| crystal | case | functional | remark | basal-plane high-frequency permittivity ε∞,11, 3 ∥ c | ε∞ parallel to c |
|---|---|---|---|---|---|
| beryllium- and silicon-codoped wurtzite AlN, with 16.7% and 16.7% of cation sites occupied, respectively | stress-free, one quasi-random Al32Be8Si8N48 cell | r2SCAN+rVV10 | this method missed its lab check | 4.27 | 4.46 |
| Al0.83Sc0.17N (wurtzite), La content 2.08% of cation sites | stress-free, one quasi-random Al39Sc8LaN48 cell | DFT-r2SCAN | the same calculation in r2SCAN+rVV10 missed its lab check | 4.72 | 4.88 |
| Al0.75Sc0.25N (wurtzite), Y content 16.7% of cation sites | stress-free, one quasi-random Al28Sc12Y8N48 cell | DFT-PBEsol | the same calculation in r2SCAN+rVV10 missed its lab check | 5.72 | 5.97 |
| wurtzite AlN with In on 8.33% of the cation sites | (0001) film at +3% biaxial strain, one quasi-random Al44In4N48 cell | DFT-PBEsol | the same calculation in r2SCAN+rVV10 missed its lab check | 4.88 | 5.06 |
| wurtzite Al0.67Sc0.33N with Ge on 18.8% of the cation sites and compensating vacancies on 6.25% of the cation sites | stress-free, one quasi-random Al20Sc16Ge9N48 cell | r2SCAN+rVV10 | this method missed its lab check | 5.27 | 5.44 |
| GaN (wurtzite), La content 33.3% of cation sites | (0001) film at -2% biaxial strain, one quasi-random Ga32La16N48 cell | DFT (LDA) | the same calculation in r2SCAN+rVV10 missed its lab check | 7.54 | 7.65 |
| zinc- and silicon-codoped wurtzite AlN, with 12.5% and 12.5% of cation sites occupied, respectively | stress-free, one quasi-random Al36Zn6Si6N48 cell | DFT-HSE06 | the same calculation in r2SCAN+rVV10 missed its lab check | 4.30 | 4.49 |
| GaN (wurtzite), Lu content 33.3% of cation sites | (0001) film at -1% biaxial strain, one quasi-random Ga32Lu16N48 cell | DFT-r2SCAN | the same calculation in r2SCAN+rVV10 missed its lab check | 5.76 | 5.91 |